DFT results

Task: estimate the harmonic transition-state theory on RPBE//rev-vdW-DF2 result for the reaction Mo((CH3)3CN)(N(CH3)2)* → Mo(N(CH3)2)* + (CH3)3CN* on Si-terminated tetragonal MoSi2(112) (remark: an earlier saddle may be higher; the saddle is mainly another motion than the bond's breaking).
Answer: base-10 logarithm of the forward reaction rate constant in s⁻¹ at 200 °C -3.6, base-10 logarithm of the forward reaction rate constant in s⁻¹ at 300 °C -0.9, base-10 logarithm of the forward reaction rate constant in s⁻¹ at 400 °C 1.1 and log10 of the reverse rate constant in s⁻¹ at 300 °C, per site at unit coverages 1.9

Task: estimate the r²SCAN+rVV10//rev-vdW-DF2 result for the reaction Ti(N(CH3)2)(NH2)* → Ti(N(CH3)2)(NH)* + H* on N/Ti-terminated TiN(100) (remark: this method puts whole depositions too far uphill).
Answer: ΔEr (each adsorbed species calculated separately) 0.59 eV

Task: estimate the HSE06 result for interstitial N in GeSi3 [P-4m2] (an ordered alloy, with the pure elements as reservoirs) (remark: a lower state may be missing; not checked against measurements).
Answer: midgap formation energy 1.35 eV, lowest-formation-energy charge state at midgap 0.00 e, E_form at the VBM (q = +1) 1.22 eV, E_form at the VBM (q = 0) 1.35 eV and E_form at the VBM (q = -1) 2.11 eV

Q: What does r2SCAN give for an O atom (bonded to 3 In and 1 Zn; to 3 In without the defect; 3.74 Å from the defect) at an O vacancy holding two H (charge 0; as two H on metals; the missing O was bonded to 1 In, 1 Ga and 2 Zn; nearest metals In at 1.9 Å, Ga at 2.0 Å, Zn at 2.1 Å, Zn at 2.2 Å and Zn at 3.6 Å) in a-InGaZnO (In:Ga:Zn = 2:1:1) (remark: such values missed their lab check; a learned potential made the glass)?
A: The ¹⁷O C_Q is 4.07 MHz and the EFG asymmetry parameter η is 0.53.

Task: estimate the RPBE//r²SCAN+rVV10 result for the removal of one surface atom as IrCl3(g) on Ir(111), with a quarter layer of O in fcc hollows (2×2), after adsorbing 11.8 Cl per nm² (cell area 1.02 nm²) (remark: not checked against measurements; a rebuilt layer, which a real surface needn't reach; an upper bound; r2SCAN+rVV10's magnetism here may be an artefact).
Answer: lowest-energy removal cost among the sites examined, any ligands taken off the surface 1.72 eV

Task: estimate the ωB97M-V/C-PCM//B3LYP-D4 result for the aqueous cleavage of the Si-O bond of Si(OH)F2-OSi(OH)3 (a cluster model of SiO2) by water (helped by H3PO4) (3 further explicit waters, etchant at 1 mol/L, associative path) (remark: this method missed its lab check; in ωB97M-V/SMD it lies below a neighboring minimum, so is no barrier from that side).
Answer: Gibbs free energy of TS3 (H transfer) relative to the separated reactants at 25 °C 51.8 kJ mol⁻¹

Q: What does HSE06 give for an Ir interstitial defect in gallium nitride (spin-polarized, total moment 1 μB at charge state 0 and 0 μB at charge state -1) (remark: such values missed their lab check)?
A: The E_rel (q = 0, from the q = -1 geometry) is 0.59 eV, the electron–phonon coupling strength (Huang–Rhys factor) in charge state 0, from the geometry of charge state -1 is 11, the energy of the effective phonon mode at charge 0, 1D configuration coordinate for the 0/-1 transition is 49 meV, the E_rel (q = -1, from the q = 0 geometry) is 0.58 eV, the electron–phonon coupling strength (Huang–Rhys factor) in charge state -1, from the geometry of charge state 0 is 11 and the energy of the effective phonon mode at charge -1, 1D configuration coordinate for the 0/-1 transition is 47 meV.

Q: What does binary-encounter-Bethe (BEB) theory on Hartree-Fock orbitals with an ωB97M-V threshold give for gaseous Rh(CO)2 (name: dicarbonylrhodium) (remark: not checked against measurements; its ionization threshold is unsure; Hartree-Fock's electronic state may differ from DFT's)?
A: The total electron-impact ionization cross section Q_ion(70 eV) is 11.0 Å², the total electron-impact ionization cross section Q_ion(100 eV) is 11.1 Å², the total electron-impact ionization cross section Q_ion(200 eV) is 9.40 Å², the total electron-impact ionization cross section Q_ion(500 eV) is 5.85 Å² and the total electron-impact ionization cross section Q_ion(1000 eV) is 3.63 Å².

Q: What does rev-vdW-DF2 give for CH3O adsorbed on the Cu(111) surface?
A: The d_min(O–Cu), adsorbate O to surface Cu is 2.02 Å, the d(C–H) in the adsorbate is 1.10 Å and the d(C–O) in the adsorbate is 1.43 Å.

Q: What does binary-encounter-Bethe (BEB) theory on Hartree-Fock orbitals with an ωB97M-V threshold give for gaseous MoCp2F (name: bis(cyclopentadienyl)fluoromolybdenum) (remark: not checked against measurements; its ionization threshold is unsure; Hartree-Fock's electronic state may differ from DFT's)?
A: The total electron-impact ionization cross section Q_ion(8 eV) is 0.275 Å², the total electron-impact ionization cross section Q_ion(10 eV) is 0.989 Å², the total electron-impact ionization cross section Q_ion(12 eV) is 2.52 Å², the total electron-impact ionization cross section Q_ion(15 eV) is 4.81 Å², the total electron-impact ionization cross section Q_ion(20 eV) is 10.0 Å² and the total electron-impact ionization cross section Q_ion(30 eV) is 18.1 Å².

Q: What does LAK + Boltzmann transport with a constant mean free path give for orthorhombic Cd3Y [Cmcm] (r2SCAN-relaxed structure, c < a < b) (remark: the same calculation in r2SCAN missed its lab check; the mean Hall coefficient's sign depends on the scattering that is assumed)?
A: The ordinary Hall effect (OHE) coefficient in a weak a-axis magnetic field at 295 K (negative for electrons) is -0.812 ×10⁻¹⁰ m³/C, the ordinary Hall effect (OHE) coefficient in a weak b-axis magnetic field at 295 K (negative for electrons) is -0.162 ×10⁻¹⁰ m³/C, the low-field ordinary RH (295 K, H ∥ c) is 4.31 ×10⁻¹⁰ m³/C and the ordinary Hall effect (OHE) coefficient averaged over orientations at 295 K (weak field, negative for electrons) is 1.11 ×10⁻¹⁰ m³/C.

Q: What does PBE0-D3(BJ) give for gaseous Si(SiMe3)F3?
A: The electric dipole moment is 3.48 D, the highest occupied molecular orbital eigenvalue, ε_HOMO is -8.37 eV, the computed E_LUMO − E_HOMO is 8.00 eV, the vibrational zero-point energy is 317.7 kJ mol⁻¹, the standard absolute molar entropy, 298 K is 442 J/(mol K) and the harmonic frequency of the strongest IR band is 930 cm-1.

Q: What does HSE06 ΔSCF give for a Ga atom (bonded to 4 O at 1.83 to 1.95 Å; at the interface) in a stack of bilayer of a-Al2O3 on top of a-InGaZn4O7 (remark: atoms' shifts narrowly missed their lab check; one small model of the interface)?
A: The Ga 2p binding energy shift relative to the average inside the amorphous InGaZn4O7 is 0.96 eV.

Q: What does B2GP-PLYP-D3(BJ)//ωB97X-D3(BJ) give for the gas-phase dissociation APTES → CH3CH2OSi(CH2CH2CH2)(OCH2CH3)2 + NH2 (parent molecule: (3-aminopropyl)triethoxysilane) (remark: not checked against measurements)?
A: The BDE at 0 K is 3.54 eV.

Q: What does scalar-relativistic PBE0 give for the He–Ni pair (neutral atoms, isolated) (energies in the center-of-mass system, classical scattering by the repulsive branch of the lowest state identified) (remark: not checked against measurements)?
A: The MTCS at 100 eV is 1.11 Å², the MTCS at 300 eV is 0.545 Å², the MTCS at 1000 eV is 0.222 Å² and the MTCS at 3000 eV is 0.0792 Å².

Task: estimate the B2GP-PLYP-D3(BJ)//ωB97X-D3(BJ) result for the gas-phase dissociative electron attachment e⁻ + Si(tBu)F2 → SiF2 + tBu⁻ (remark: not checked against measurements).
Answer: thermochemical onset at 0 K 1.57 eV

Task: estimate the r2SCAN result for a metal with a share of the trapped electrons at an O vacancy (charge 0) in amorphous In-Zn-O with In:Zn = 1:1 (remark: such values missed their lab check, which had only other elements; a learned potential made the glass; some sites may ionize in a larger cell; some sites aren't minima in HSE06; some sites include a lasting rearrangement of the glass).
Answer: absolute value of C_Q(¹¹⁵In), averaged over 15 In-occupied sites 230 MHz, unsigned quadrupolar coupling C_Q of the ¹¹⁵In nucleus, lowest value among 15 sites where the species is In 109 MHz, largest absolute ¹¹⁵In quadrupole coupling constant C_Q among 15 sites where the atom is In 321 MHz, SD (1σ) of abs(C_Q) for ¹¹⁵In over 15 In sites 57 MHz, average absolute ¹¹⁵In quadrupole coupling constant C_Q for the 5 sites where In is bonded to 3 O 281 MHz and average absolute ¹¹⁵In quadrupole coupling constant C_Q for the 6 sites where In is bonded to 4 O 220 MHz

Task: estimate the B2GP-PLYP-D3(BJ)//ωB97X-D3(BJ) result for the gas-phase ion-pair formation e⁻ + C5F12 → n-C4F9⁻ + CF3⁺ + e⁻ (parent molecule: perfluoropentane) (remark: not checked against measurements).
Answer: thermochemical onset at 0 K 10.79 eV

Task: estimate the r2SCAN result for interstitial C in TaN [P-6m2] (another low site, C takes a site of N and pushes that atom out, C next to 6 Ta, host N displaced off the lattice sites, 0.03 Å from the nearest ideal N site).
Answer: C vibrational energy ħω (lowest of three modes, frozen host lattice) 75 meV, intermediate ħω of the three localized C modes in a rigid host lattice 77 meV and energy of the highest of the three local vibrational modes of C in a frozen host lattice 83 meV

Task: estimate the r²SCAN-D4//ωB97X-D3(BJ) result for dissociative electron ionisation of an isolated AlCl3 molecule giving neutral AlCl2, Cl⁺ and 2 outgoing electrons (remark: not checked against measurements).
Answer: thermochemical onset at 0 K 17.89 eV

Q: What does scalar-relativistic MP2 give for the B–Ta pair (neutral atoms, isolated) (state: lowest found, energy reference: free atoms) (remark: not checked against measurements)?
A: The energy relative to the separated atoms at R = 0.5 Å is 566.8 eV and the energy relative to the separated atoms at R = 0.6 Å is 317.5 eV.

Q: What does optB88-vdW//rev-vdW-DF2 give for Ti(N(CH3)2) adsorbed on Al-terminated γ-TiAl(110) (remark: the same calculation in rev-vdW-DF2 missed its lab check)?
A: The reaction energy to form it from solid titanium and gaseous CH4, NH3 and H2 is 0.82 eV.

Q: What does r²SCAN+rVV10 give for the (010) 180° DW in polar Pca21-phase Hf0.5Zr0.5O2 (with the tetragonal pattern kept and the polar layers shifted by half a cell, cations ordered in planes that alternate along c) (remark: not checked against measurements)?
A: The wall energy is 338.9 mJ/m², the wall-migration barrier for the entire wall advancing one step, each O staying in its own cation tetrahedron is 94.2 mJ/m², the 0 K critical field Ec for uniform domain wall translation without oxygen leaving its cation tetrahedron is 4.4 MV/cm, the difference in polarization between the two sides of the wall, O staying in its cation tetrahedron is 107.8 μC/cm2 and the wall-normal expansion is 8 pm.

Q: What does r²SCAN+rVV10 give for the reaction Cl* + H* → HCl(g) (recombinative desorption) at neighbouring atoms of two dimers in one row (Ge-Cl and Ge-H) on otherwise clean Ge(001)-2×1, strained by +1.5% in its plane (2.64 nm² cell)?
A: The R(Cl-H) in the transition-state geometry, new bond is 1.46 Å, the d(Ge–H) at the TS (bond cleaved) is 2.02 Å, the d(Ge–Cl) at the TS (bond cleaved) is 2.61 Å and the lower bound on ν_imag at the transition state is 144 cm-1.

Task: estimate the r²SCAN+rVV10//rev-vdW-DF2 result for the elementary step SiCl2* → SiCl* + Cl* on the Ru/Si-terminated (110) surface of RuSi in the CsCl structure type (remark: the same calculation in rev-vdW-DF2 missed its lab check).
Answer: activation energy from the adsorbed reactant 0.59 eV and energy of the activated complex relative to the reactant in the gas phase -2.29 eV

Task: estimate the HSE06 result for Pb2P3O10 [Cm] (r2SCAN structure, axes c < a < b).
Answer: resistivity scaling figure of merit ρλ (constant-λ approximation, from orientation-averaged σ) 45.7 ×10⁻¹⁶ Ω m²

Task: estimate the rev-vdW-DF2 result for AlF2 adsorbed on the Rh(111) surface (remark: this method missed its lab check).
Answer: formation energy with Al(s), HF(g) and H2(g) as reference states -4.05 eV

Q: What does PBE0-D3(BJ)//ωB97X-D3(BJ) give for gaseous In(EtCp)Me2 (name: (ethylcyclopentadienyl)dimethylindium) (remark: not checked against measurements)?
A: The IE_v is 7.62 eV, the AIE (cation rearranges) is 7.04 eV, the AEA with rearrangement upon electron attachment is 0.53 eV and the VDE of the rearranged anion is 1.42 eV.

Task: estimate the rev-vdW-DF2 on r²SCAN+rVV10 geometries result for the reaction P-O + H2O → P-OH + H-O of one molecule with one P-O bond in Si32P4O74 model of phosphosilicate glass with one phosphorus atom per eight silicon atoms (at a typical P–O–P linkage of 133°, breaking bond 1.59 Å, target P bonded to 4 O, leaving O to 2 P) (remark: the same calculation in r2SCAN+rVV10 missed its lab check on reaction energies; the glass is a bond-switching model).
Answer: energy of reaction from the separated gas molecule and glass, negative when energetically favored -0.03 eV

Q: What does PBEsol (partly with r²SCAN force constants) + T-matrix and Boltzmann transport give for interstitial F in 3C-SiC [F-43m] (charge -1, no free-carrier scattering, 1e20 defects/cm³) (remark: the same calculation in r2SCAN missed its lab check on dopants that give free carriers; the defect's scattering is probably a little low)?
A: The mean defect scattering rate of 2 THz phonons is 0.16 ns⁻¹, the mean defect scattering rate of 3 THz phonons is 0.89 ns⁻¹, the mean defect scattering rate of 4 THz phonons is 3.1 ns⁻¹, the mean defect scattering rate of 6 THz phonons is 19 ns⁻¹, the mean defect scattering rate of 8 THz phonons is 76 ns⁻¹ and the mean defect scattering rate of 12 THz phonons is 110 ns⁻¹.

Task: estimate the HSE06 on r²SCAN geometries result for an O atom (bonded to 2 Ga and 1 Zn; to 1 In and 2 Ga without the defect; 2.56 Å from the defect) at an O vacancy holding two H (charge 0; as two H on metals; the missing O was bonded to 2 In and 1 Ga; nearest metals In at 2.0 Å, Ga at 2.0 Å, In at 2.9 Å, Ga at 3.6 Å and Ga at 3.9 Å) in amorphous InGaZnO4 (a-InGaZnO4) (remark: such values missed their lab check; a learned potential made the glass; includes a lasting rearrangement of the glass).
Answer: ¹⁷O C_Q 5.67 MHz

Q: What does harmonic transition-state theory on RPBE//rev-vdW-DF2 give for the reaction tmeda* → CH3N(CH3)CH2CHN(CH3)CH3* + H* on Al/Co-terminated CoAl(110) (tmeda: tetramethylethylenediamine) (remark: the barrier may be too low, as DFT didn't follow the whole path; the reactant is unbound in this method, so this means little)?
A: The base-10 logarithm of the forward reaction rate constant in s⁻¹ at 200 °C is 7.0, the base-10 logarithm of the forward reaction rate constant in s⁻¹ at 300 °C is 8.1 and the base-10 logarithm of the forward reaction rate constant in s⁻¹ at 400 °C is 8.9.